Computed values

crystal, space group, functional, density of states within about 0.4 eV of the Fermi energy [states/eV per atom], spin polarization near EF [%], largest atomic spin magnetic moment [μB]
Fe6SiSn2, P-62m, TASK, 0.646, -46.74, 2.730